| Formula | Space group | System | Method | Remark | Result | experiment |
|---|---|---|---|---|---|---|
| gas-phase dissociative electron attachment e⁻ + SnH3(OMe) → SnH3⁻ + OCH3 | - | - | ωB97M-V//ωB97X-D3(BJ) | not checked against measurements | thermochemical threshold at 0 K 1.35 eV | - |
| molybdenum | #229 | freestanding [111]-oriented nanowire, 1.64 nm in diameter,, periodic cell of 37 atoms, current parallel to the wire, at 300 K | PBEsol + non-self-consistent spin-orbit coupling on rescaled r²SCAN geometries | not checked against measurements; the k-mesh may miscount a channel | ballistic conductance for a Fermi level shift of -0.2 eV 33.0 G₀; ballistic conductance for a Fermi level shift of -0.1 eV 35.3 G₀; ballistic conductance for a Fermi level shift of +0.1 eV 36.7 G₀; ballistic conductance for a Fermi level shift of +0.2 eV 40.8 G₀ | - |
| aluminium nitride | - | - | HSE06 (partly with r²SCAN force constants) + Boltzmann transport (3- and 4-phonon and isotope scattering) | only informally compared with measurements | 300 K lattice thermal conductivity k⊥c 349 W m⁻¹ K⁻¹; lattice contribution to the thermal conductivity in the c direction at room temperature 322 W m⁻¹ K⁻¹ | thermal conductivity 260 W/(m K) (substrate ceramic) |
| w-BeO:Mg with Mg at 50% of cation sites | - | zero stress, one Be24Mg24O48 special quasirandom structure (SQS) | r2SCAN | not checked against measurements | low-frequency dielectric constant for E ⊥ c, clamped cell 7.55; static dielectric constant along c at fixed strain 10.01; high-frequency dielectric constant perpendicular to the c axis 2.89; high-frequency dielectric constant parallel to the c axis 2.93 | - |
| 3C-SiC | F-43m | Mn on Si's site | DD-RSH-CAM | - | shortest Mn–C separation, defect charge -2 2.09 angstrom; off-center displacement of Mn (charge state -2) 0.00 angstrom | - |
| CNH* dissociation to CN* + H* on the TiN(100) surface exposing both N and Ti | - | - | rev-vdW-DF2 | not checked against measurements | surface reaction energy ΔE, each adsorbate in its own cell -0.20 eV | - |
| wurtzite GaN co-doped with Ca (16.7% of cation sites) and Ti (16.7% of cation sites) | - | fully relaxed, single Ga32Ca8Ti8N48 SQS, single domain | r2SCAN | not checked against measurements | e33 piezoelectric coefficient 1.05 C/m²; e31 piezoelectric coefficient -0.45 C/m²; e15 piezoelectric coefficient -0.25 C/m²; effective piezoelectric stress coefficient e31,f of a clamped film -0.91 C/m² | - |
| 6.25 cat.% Gd + 6.25 cat.% Sc co-doped tetragonal Hf0.5Zr0.5O2 (P42/nmc) with compensating O vacancies on 3.12% of O sites | - | zero stress, one Hf14Zr14Gd2Sc2O62 special quasirandom structure (SQS) | PBEsol | the same calculation in r2SCAN+rVV10 missed its lab check; the polar phase is strongly distorted | energy referenced to the polar Pca21 structure -6.0 meV per formula unit | - |
| hydroxylated monoclinic HfO2(-111), with 2.3 terminal OH and 2.3 bridging OH per nm² | - | band of the symmetric C-H stretch of CH3 bonded to Si (the lower in wavenumber of 2 such; one mode per cell) at the reacting site after the step O-H* + SiMe2(NMe2)2 → O-SiMe2(NMe2)* + HNMe2, 1.3 nm² cell | r²SCAN+rVV10 | the product may have lower forms | mean length of the bonds involved in the stretch 1.099 angstrom; Cartesian force constant of the bonded pair projected onto the bond axis 28.9 eV/Å² | - |
| H3O⁺-assisted hydrolysis of In(OH)2(H2O)–AsH2 (a cluster mimicking InAs) at the In–As bond in water | - | microsolvated by 3 additional H2O, c(etchant) = 1 mol/L, bond hydrolysis | B3LYP-D4/C-PCM | this method missed its lab check; the metal has fewer neighbors than in many solids, so may react far more easily than its film; the metal may hold too few waters; ωB97M-V's barriers on metals are below measured ones | free energy difference at 25 °C between the two points that fix the ωB97M-V barrier (upper minus lower) 93.7 kJ mol⁻¹ | - |
| Cl atom adsorbed on a clean rutile TiO2(110) slab | - | surface coverage 0.87 /nm² | r²SCAN+rVV10 | a self-trapped state could be lower; the gap nearly closes, so it's sensitive to the cell and method; a bond of the surface opens | shortest bond from adsorbate Cl to surface Ti 2.21 angstrom | - |
| the reaction Rh(C2H4)2(Cp)* + O* → Rh(cyclo[CCHCHCHCH])(C2H4)2* + OH* on Rh(111) precovered with 5.1 O per nm² | - | 1.57 nm² cell | optB88-vdW//rev-vdW-DF2 | the same calculation in rev-vdW-DF2 missed its lab check on clean surfaces' barriers | energy barrier measured from the isolated adsorbed reactants 1.05 eV | - |
| amorphous oxide with a metal composition of In:Ga:Zn = 3:1:1 | - | Zn atom (neighbours O at 1.88, 1.90, 2.05 and 2.07 Å; nearest metal Zn at 2.76 Å), no defects, quench #2 | HSE06 ΔSCF on r²SCAN geometries | not checked against measurements; a learned potential made the glass | Zn 2p binding energy relative to the average for zinc in the defect-free film -0.11 eV | - |
| clean W(110) | - | reaction [C5H14NSi]* + HfI4 → I* + [C5H14NSi]HfI3* at a full inhibitor layer of (dimethylamino)trimethylsilane (bound by SiMe3(NMe2) → SiC5H14N* + ½ H2; 2.0 per nm²), surface cell area 1.48 nm² | r²SCAN+rVV10 | not checked against measurements | ΔE, separated reactants → adsorbed products -0.56 eV | - |
| hydroxylated α-cristobalite SiO2(101) with 4.9 single silanols per nm² | - | reaction O-SiH(NMe2)2* → O-SiH(NMeCH2)* + HNMe2 (hydrogen transfer between ligands; following O-H* + SiH(NMe2)3 → O-SiH(NMe2)2* + HNMe2; the grafted Si is bonded to one O of the surface), 1.63 nm² supercell | RPBE//r²SCAN+rVV10 | not checked against measurements; a lower path may exist; other bonds change too | reverse barrier height with respect to the products in their adsorbed state 1.15 eV | - |
| amorphous oxide with a metal composition of In:Ga:Zn = 3:1:2 | - | O atom (bonded to 1 In and 4 Zn; to 1 In and 3 Zn without the defect; 3.11 Å from the defect) at interstitial H (charge -1; as a hydroxyl; nearest metals Zn at 2.2 Å, In at 2.5 Å, In at 2.7 Å, Ga at 3.3 Å and Ga at 3.3 Å) | HSE06 on r²SCAN geometries | such values missed their lab check; a learned potential made the glass; the structure isn't a minimum in HSE06; it may ionize in a larger cell; metals trap two of the electrons, and in HSE06 such forms are almost never as stable as charge +1; includes a lasting rearrangement of the glass | C_Q(¹⁷O) 0.99 MHz | - |
| alpha-aluminium oxide | - | Al-site Ba, charge state -1, Ba relaxed off-center | r2SCAN | - | interatomic distance from Ba to each of its 3 nearest O among the neighbours of Ba and of its original site 2.23 angstrom; longitudinal force constant between Ba and each of the 3 nearest O atoms neighboring it or its starting site 14.1 eV/Å²; length of the 4th to 6th shortest Ba···O contacts among O atoms neighboring Ba or its site before relaxation 2.58 angstrom; Ba–O stretching force constant for the 4th to 6th nearest O among the neighbors of Ba and of its initial site 3.3 eV/Å² | - |
| amorphous oxide with a metal composition of In:Ga:Zn = 2:3:1 | - | O atom (bonded to 2 In and 1 Ga; to 3 In and 1 Ga without the defect; 2.12 Å from the defect) at an O vacancy holding two H (charge +2; as one H on metal and a hydroxyl; the missing O was bonded to 1 In and 2 Ga; nearest metals Ga at 2.0 Å, In at 2.0 Å, Ga at 2.5 Å, Zn at 3.5 Å and Ga at 3.5 Å) | LAK on r²SCAN geometries | such values missed their lab check; a learned potential made the glass; the sign means little, as η is near 1 | C_Q(¹⁷O) 4.30 MHz | - |
| ZrS⁻(g) → Zr⁻(g) + S(g) | - | - | ωB97M-V//ωB97X-D3(BJ) | not checked against measurements; an atom's spin-orbit lowering may be too small | D(0 K) 6.57 eV | - |
| polar orthorhombic (Pca21) HfO2 with Ce on 6.25% of the cation sites | - | (001) film at -1% biaxial strain, one quasi-random Hf30Ce2O64 cell, uniform polarization reversal with the polar and spacer layers swapping roles | r²SCAN+rVV10 | this method missed its lab check; real films switch at far lower fields | Ec (intrinsic, max. path slope, forward) 17.3 MV/cm; Ec (intrinsic, max. path slope, backward) 17.4 MV/cm | - |
| diamond cubic Si | Fd-3m | Zn on Si's site next to interstitial Cu, charge 0, spin 1/2, about Cs symmetry, nucleus: Cu with 1 Zn at 2.32 Å and 7 Si at 2.52 to 2.89 Å, part of the defect, 2.53 Å from the atom with the most spin | PBEsol on HSE06 geometries | not checked against measurements; the sign means little, as η is near 1 | CQ(⁶³Cu) -5.89 MHz | - |
| interstitially H-doped (011) twin boundary in MnP-type NiSi | - | number of solute atoms per unit GB area = 1.51 nm⁻² | PBEsol | not checked against measurements | segregation energy relative to the equivalent site in bulk NiSi (negative if bound), most stable site -0.11 eV | - |
| F on O's site in amorphous In-Zn oxide (In:Zn = 1:5) | - | at an O site originally bonded to Zn at 2.02 Å, Zn at 2.04 Å, Zn at 2.05 Å, In at 2.30 Å, Fermi level at the conduction band minimum, against ½F2 and ½O2 | HISS | a learned potential made the glass; not checked against measurements; one site in one model | defect formation energy E^f[X^q] for q = +1 -0.70 eV | - |
| gas-phase reaction Mg(OMe)2 + H2O → Mg(OH)(OMe) + MeOH | - | - | ωB97M(2)//PBE0-D3(BJ) | not checked against measurements | reaction enthalpy at 298 K -0.7 kJ mol⁻¹ | - |
| gas-phase ligand-exchange intermediate (reactants Pt(CH2CHCH2)2 + SiH2Cl2, products Pt(CH2CHCH2)Cl + SiH2ClCH2CHCH2) | - | singlet state, reacting bonds present: old Pt–C and new Pt–Cl only | PW6B95-D3(BJ)//ωB97X-D3(BJ) | not checked against measurements | relative enthalpy at 298 K (vs. separated reactants) 36.4 kJ mol⁻¹ | - |
| amorphous In-Ga-O with In:Ga = 1:1 | - | O atom (bonded to 1 In and 3 Ga; 1.80 Å from the defect) at an O vacancy holding two H (charge +2; as one H on metal and a hydroxyl; the missing O was bonded to 1 In and 2 Ga; nearest metals Ga at 1.6 Å, In at 2.1 Å, Ga at 2.7 Å, Ga at 3.0 Å and In at 3.2 Å) | HSE06 on r²SCAN geometries | such values missed their lab check; a learned potential made the glass | C_Q(¹⁷O) -3.94 MHz | - |
| a-InGaZnO4 | - | O atom (bonded to 3 In and 1 Ga; 2.89 Å from the defect) at interstitial H (charge -1; as a hydroxyl; nearest metals Zn at 2.5 Å, Ga at 2.6 Å, Ga at 2.6 Å, Zn at 2.7 Å and In at 3.0 Å) | LAK on r²SCAN geometries | such values missed their lab check; a learned potential made the glass; it may ionize in a larger cell; metals trap two of the electrons, and in HSE06 such forms are almost never as stable as charge +1; includes a lasting rearrangement of the glass | C_Q(¹⁷O) -2.17 MHz | - |
| F at an interstitial site in amorphous In-Ga oxide (In:Ga = 3:1 at. ratio) | - | fluoride site at q = -1, F–In bond lengths 2.09, 2.34 and 2.37 Å, EF at the CBM, referenced to ½F2 | HSE06 (relaxed in HSE06) | a learned potential made the glass; not checked against measurements; one site in one model; includes a lasting rearrangement of the glass | defect formation energy E^f[X^q] for q = -1 -2.90 eV | - |
| isolated Ni⁰–Cd⁰ atom pair | - | lowest electronic state found, positive when Cd carries the partial positive charge | scalar-relativistic r²SCAN | - | dipole moment at R = 0.7 Å 1.66 D; dipole moment at R = 0.8 Å 2.21 D; dipole moment at R = 0.9 Å 0.82 D; dipole moment at R = 1 Å 0.63 D; dipole moment at R = 1.1 Å -0.01 D; dipole moment at R = 1.2 Å -0.31 D | - |
| Ru(0001), with a quarter layer of O in hcp hollows (2×2) | - | surface Ru atom (bonded to 9 Ru, and to O of the adsorbate; 1.2 Å below the adsorbate-free surface's top heavy atom) beside intact adsorbed H2O, coverage 0.99 per nm² | r²SCAN on r²SCAN+rVV10 geometries | - | atoms-in-molecules (AIM) charge on Ru in the ground state 0.14 e; Ru Bader charge (core-hole state, incl. hole charge) -0.16 e | - |
| Al(C2H5)F(ads) → AlF(ads) + C2H5(ads) on RuAl(100) with Al termination | - | - | rev-vdW-DF2 | this method missed its lab check | energy barrier for the surface reaction from the adsorbed initial state 0.52 eV | - |
| wurtzite AlN co-doped with Zn (16.7% of cation sites) and Ti (16.7% of cation sites) | - | (0001) film, biaxial strain ε = -1%, one Al32Zn8Ti8N48 quasirandom cell, no domain walls | LDA | the same calculation in r2SCAN+rVV10 missed its lab check | d33,f along the film normal 4.79 pm/V | - |